According to HSE06 ΔSCF on r²SCAN geometries, C on Si's site next to Sn on Si's site in diamond cubic Si in Fd-3m (charge 0, atom: Sn with 1 C at 2.28 Å and 3 Si at 2.57 Å, part of the defect) (remark: such values missed their lab check, which had only other elements; one k-point can split like atoms by about 0.3 eV) has a Sn 3d core-level binding energy shift relative to substitutional Sn on the Si site in charge state 0 of 0.43 eV. At the rev-vdW-DF2 level, the elementary step CHNH* → CH* + NH* over (Ni,Si)-terminated NiSi(010) indexed with b < a < c shows a C-N bond length in the transition state (breaking bond) of 2.16 Å, a magnitude of the TS imaginary frequency with the slab atoms held fixed of 307 1/cm, a net Bader charge of the adsorbate at the transition state of -1.97 e and a zero-point energy correction to the forward activation energy of -0.10 eV. At the HISS level, Si dangling-bond defect backed by Ge, O and Si, one each, near the interface of HfO2/SiO2 on Si0.75Ge0.25(001) strained to Si (0.6 Å into the Si0.75Ge0.25 from interface 1, the upper (001) face of Si0.75Ge0.25 against SiO2, total charge 0, reaction: Si• + NH3 → Si-NH2 + H) (remark: one path at one site in one model; the bonds that change differ from those named; the released atom ends up bonded, not free; the products have a lower arrangement; not checked against measurements) shows a reverse activation energy of 0.36 eV. According to DD-PBE0 on HSE06 geometries, a N-for-O substitution complexed with H at an interstitial site (N_{O}–H_{i}) in α-aluminium oxide in R-3c (charge -1, spin 1/2, about C1 symmetry, nucleus: O with 4 Al at 1.85 to 1.94 Å and 1 H at 2.03 Å, 2.03 Å from the atom with the most spin) (remark: this charge is never the stable one) has an isotropic ¹⁷O hyperfine constant A_iso of -42.0 MHz, an axial component of the ¹⁷O hyperfine tensor, (A∥ − A_iso)/2 of -9.21 MHz, a ¹⁷O CQ of 2.20 MHz and an integrated spin magnetization in the atom's Voronoi volume of 0.050 electrons. At the HSE06-D3//r²SCAN+rVV10 level, AlCl3 adsorbed on AlN(10-10), with one OH on each top Al and one H on each top N (coverage 1.08 per nm², intact) (remark: not checked against measurements; counts from the monomer, though the vapour can be largely dimers; the surface is metastable, as it has a lower form; a bond of the surface opens) shows an electronic adsorption energy ΔE_ads, exothermic negative of -2.40 eV. At the r²SCAN level, B substituting for C at the (111) coherent twin boundary in cubic C (carbon) in Fd-3m (0 charge state, its own carrier present, heavy-doping regime) shows a QTAIM charge of B in the site adjacent to the fault plane of 1.98 e, a nearest-neighbour distance of B at the site closest to the fault plane of 1.588 Å, a QTAIM charge of B at a site remote from the fault of 1.99 e, a B nearest-neighbour distance far from the fault plane of 1.576 Å and a relaxation volume Ω_rel in the bulk-like region distant from the fault of 1.8 Å³. At the r²SCAN+rVV10 level, one Ar atom in hydrogen-free a-SiOC containing 9 at.% carbon (Si42C10O64 cell) (single-cell bottleneck in a ring containing 12 silicon, 1 carbon and 11 oxygen atoms, center-to-nearest-atom distance 2.79 Å in the pristine glass, closest approach 2.88 Å between Ar and O) (remark: not checked against measurements; the glass is a bond-switching model; the top is approximate, as no saddle converged) shows a permeation barrier (highest point on the lowest-barrier path through the glass, relative to the free gas) of -0.03 eV, a diffusion barrier (highest point on the lowest-barrier path through the glass, relative to the lowest-energy site) of 0.22 eV and a change in the permeation barrier due to zero-point motion of 0.01 eV. At the r²SCAN-D4//ωB97X-D3(BJ) level, the gas-phase ion-pair formation e⁻ + GeMe3(iPr) → GeMe3⁻ + iPr⁺ + e⁻ (remark: not checked against measurements) shows a thermochemical threshold at 0 K of 9.11 eV. At the RPBE ΔSCF on r²SCAN+rVV10 geometries level, a C atom (in C4H10Ga; bonded to 2 H, C and Ga) of reacted GaEt3 (split into C4H10Ga (on Si and Ti) and C2H5 (on Si and Ti)) on bare, unpassivated (001) surface of the C54 polymorph of TiSi2 (at a coverage of 0.64/nm²) (remark: not checked against measurements; the thin slab distorts; the surface is metastable, as it has a lower form; other products may be lower) shows a core-level C 1s binding-energy shift (relative to C bonded to 2 H, C and Ga in gaseous GaEt3, after adding the adsorbate-free surface's work function) of -1.25 eV. At the HSE06 level, C at an interstitial site (C_{i}) in wurtzite beryllia (in the lowest-lying minimum on its diffusion path) (remark: a rival form or path lies close; not checked against measurements) shows a minimum principal component of the elastic dipole tensor, charge state -2, Fermi level at the valence band maximum (positive for expansion) of 17.7 eV, an elastic dipole tensor, middle principal component, q = -2, EF at VBM, positive if the defect expands the lattice of 27.6 eV and a largest principal value of the elastic dipole tensor in charge state -2 with the Fermi level at the VBM (positive for lattice expansion) of 39.4 eV. At the r²SCAN+rVV10 level, H2S* on rutile TiO2(110) fluorinated with 5.2 on-top and 5.2 bridging F per nm² (undissociated, 0.87 molecules/nm²) (remark: the gap nearly closes, so it's sensitive to the cell and method; the surface is metastable, as it has a lower form) shows a closest nonbonded contact between adsorbate H and surface F of 2.28 Å and a largest Δr(S–H) upon adsorption of 0.002 Å. At the r²SCAN+rVV10 level, Ce-alloyed polar Pca2₁ HfO2 with Ce on 6.25% of cation sites (uniform switching through the tetragonal structure, (001) film, ε_biax = -2%, one quasirandom Hf30Ce2O64 cell) shows a volume per cation site at the transition state of 32.70 Å³ and a calculated bandgap energy (at the transition state) of 2.71 eV. At the harmonic transition-state theory on RPBE//rev-vdW-DF2 level, the reaction Ni(Cp)* → Ni(cyclo[CCHCHCHCH])* + H* on Ni-terminated δ-Ni2Si(100) (axes b < a < c) shows a 200 °C forward rate constant, log10(k/s⁻¹) of 4.2, a 300 °C forward rate constant, log10(k/s⁻¹) of 5.7, a 400 °C forward rate constant, log10(k/s⁻¹) of 6.8 and a 300 °C reverse rate constant per site at unit coverages, log10(k/s⁻¹) of 10.5. At the CCSD(T)//ωB97X-D3(BJ) level, dissociative electron attachment to gas-phase HfF2Cl yielding Cl⁻ and HfF2 (remark: not checked against measurements; the spin-orbit correction may lower a closed shell slightly too much) shows a thermochemical threshold at 0 K of 1.38 eV. According to ωB97X-D3(BJ), gaseous Si(NH2)(OMe) (name: amido(methoxo)silicon) has a stockholder (Hirshfeld) charge on Si of 0.24 e, a sum of Hirshfeld atomic charges in the amido ligand of -0.07 e and a methoxo ligand charge (Hirshfeld) of -0.17 e. According to r²SCAN, a C-for-B substitution complexed with H at an interstitial site (C_{B}–H_{i}) in c-boron nitride (charge +1, C3v symmetry, local vibrational mode: the only one, mainly a stretch of N-H) (remark: rough, as the stretch pulls hard on its neighbours) has a harmonic vibrational frequency of 2668 1/cm, a harmonic vibrational frequency (96-site supercell, single k-point) of 2735 1/cm, an ω_harm (defect H → D) of 1940 1/cm and a harmonic frequency ω with nitrogen-15 substituted for one nitrogen-14 atom at a distance of 1.05 Å from the defect's hydrogen of 2665 1/cm. At the harmonic transition-state theory on RPBE//rev-vdW-DF2 level, the reaction Zn(C2H5)(dmap)* → Zn(C2H5)* + dmap* on Cu(111) (dmap: 1-dimethylamino-2-propoxide) (remark: DFT didn't follow the whole path) shows a 300 °C reverse rate constant per site at unit coverages, log10(k/s⁻¹) of 9.1 and a reactive sticking coefficient at 300 °C (log10) of -9.9. At the HSE06 on r²SCAN geometries level, an O atom (bonded to 2 In, 1 Ga and 1 Zn; 3.85 Å from the defect) at interstitial H (charge +1; as a hydroxyl; nearest metals Zn at 2.3 Å, Zn at 2.4 Å, Zn at 2.5 Å, In at 2.5 Å and In at 2.7 Å) in amorphous InGaZnO4 (remark: such values missed their lab check; a learned potential made the glass) shows an electric quadrupole coupling constant C_Q of the O-17 nucleus of -1.68 MHz. At the r²SCAN level, V_Si near the interface of Si0.75Ge0.25 grown pseudomorphically on Si(001) (0.7 Å into Si from interface 1, 4-fold Si-coordinated site) (remark: one site in one model; shallow levels aren't counted; a nearby site is lower; a lower state of another sort isn't counted) shows a thermodynamically stable charge state for EF at the Si0.75Ge0.25 valence band maximum of 0.00 e and an equilibrium charge state with EF at the conduction band edge of Si0.75Ge0.25 of -2 e. According to PBE0-D3(BJ), gaseous HfCp2(OH)2 has a dipole moment of the molecule, μ of 1.17 D, a HOMO level of -6.63 eV, a calculated E_LUMO − E_HOMO of 6.38 eV, a ZPE of 512.7 kJ mol⁻¹, a standard absolute molar entropy, 298 K of 475 J/(mol K) and an ω of the strongest IR band (harmonic) of 818 1/cm. At the optB88-vdW//rev-vdW-DF2 level, TiCl2* → TiCl* + Cl* on the Al-terminated Al3Ti(110) surface (remark: this method puts whole depositions too far uphill) shows a reaction energy for separately adsorbed reactants and products of 0.64 eV. At the rev-vdW-DF2 on r²SCAN+rVV10 geometries level, the reaction Si-CH3 + H2O → Si-OH + CH4 of one molecule with one Si-CH3 bond in Si22C22O33H66 supercell representing low-k OSG (SiCOH) with one terminal methyl per Si (lowest-lying among such bonds considered) (remark: the same calculation in r2SCAN+rVV10 missed its lab check on reaction energies; the glass is a bond-switching model) shows an E_products − E_reactants (free molecule and empty glass as reactants, byproduct removed to the gas phase) of -1.30 eV. At the scalar-relativistic r²SCAN level, the Pb + Bi system (two neutral atoms in free space) (lowest state found, E(AB) − E(A) − E(B)) (remark: not checked against measurements) shows an interaction energy at a separation of 1 Å of 455.7 eV and an interaction energy at a separation of 1.1 Å of 291.5 eV. According to HSE06, a vacancy of Si next to interstitial O in β-Si3N4 in P63/m (charge +3, spin 1/2, about C1 symmetry, nucleus: Si with 4 N at 1.71 to 1.77 Å, 2.68 Å from the atom with the most spin) (remark: the isotropic part lacks core polarization) has an eigenvalue of A(²⁹Si) closest to zero of -30.9 MHz, a ²⁹Si principal hyperfine coupling constant (intermediate in magnitude) of -31.8 MHz and a largest-magnitude principal component of A(²⁹Si) of -43.0 MHz.